r²SCAN predicts that Sr2YInTe4 (C2/m, monoclinic) has a net magnetization of 0.00 μB/atom.
r²SCAN+rVV10 gives TiSn2O4 (P21/c) a net magnetization of 0.00 μB/atom.
r²SCAN+D3 predicts that C2HN3Cl4 (P1) has a net magnetization of 0.00 μB/atom.
PBE gives IrF5 (Cmcm) a net magnetization of 0.00 μB/atom.
r²SCAN predicts that Sr2Mn2PdSb4 (P4mm, tetragonal) has a net magnetization of 0.00 μB/atom.
r²SCAN gives Li9Sn2Si (P3m1, trigonal) a net magnetization of 0.00 μB/atom.
r²SCAN+rVV10 gives PbSCl (C2/m) a net magnetization of 0.00 μB/atom.
r²SCAN predicts that Mn3Ni8Cu2Ga3 (P4/mmm) has a net magnetization of 0.89 μB/atom.
r²SCAN+rVV10 predicts that ScIBr (P-1, triclinic) has a net magnetization of 0.00 μB/atom.
r²SCANh predicts that CsNaMoO4 (Pna21) has a net magnetization of 0.00 μB/atom.
r²SCAN predicts that TiIrZnAl (F-43m, cubic) has a net magnetization of 0.00 μB/atom.
r²SCAN predicts that Rb2NaScAs2O6 (P-3m1) has a net magnetization of 0.00 μB/atom.
r²SCAN0 gives AlBO3 (C2/c) a net magnetization of 0.00 μB/atom.
r²SCAN+rVV10 predicts that CsBaBi (P63/mmc, hexagonal) has a net magnetization of 0.00 μB/atom.
r²SCAN+U+rVV10 gives Co3Ti2Br12 (Cm, monoclinic) (remark: the magnetic order is undecided) a net magnetization of 0.65 μB/atom.
r²SCAN+U+rVV10 predicts that MnThI6 (P-31c, trigonal) (remark: the magnetic order is undecided) has a net magnetization of 0.00 μB/atom.
r²SCAN+U gives vanadium antimonate (VSbO4) (Cmmm, orthorhombic) a net magnetization of 0.00 μB/atom.
r²SCAN predicts that Ba4CoFe3O11 (I4mm, tetragonal) has a net magnetization of 0.00 μB/atom.
r²SCAN+rVV10 predicts that Rb2HgTe2 (Ibam) has a net magnetization of 0.00 μB/atom.
PBE gives Na2BeCl4 (Cmcm) a net magnetization of 0.00 μB/atom.
r²SCAN+rVV10 predicts that SrLaGaO4 (I4mm) has a net magnetization of 0.00 μB/atom.
r²SCAN predicts that Gd2BeO4 (P21/c, monoclinic) has a net magnetization of 0.00 μB/atom.
PBE gives chalcopyrite silver gallium sulfide a net magnetization of 0.00 μB/atom.
PBE predicts that SbOF (Cc) has a net magnetization of 0.00 μB/atom.
PBE gives ScCuGa (Pnma, orthorhombic) a net magnetization of 0.00 μB/atom.
r²SCAN+U+rVV10 predicts that Na2Mn3I8 (R-3m, rhombohedral) has a net magnetization of 0.00 μB/atom.
r²SCANh gives zinc sulfide (ZnS) (Pm-3n, cubic) a net magnetization of 0.00 μB/atom.
PBE predicts that iron tetrafluoride (FeF4) (P-1, triclinic) has a net magnetization of 0.00 μB/atom.
r²SCAN+rVV10 gives V2OCl2 (P-6m2, hexagonal) a net magnetization of 0.00 μB/atom.
r²SCAN predicts that KP5 (Imm2, orthorhombic) has a net magnetization of 0.00 μB/atom.
r²SCAN predicts that MgNi2H3 (I4/mmm, tetragonal) has a net magnetization of 0.00 μB/atom.
r²SCAN gives CuTa(BO3)2 (R-3, rhombohedral) a net magnetization of 0.00 μB/atom.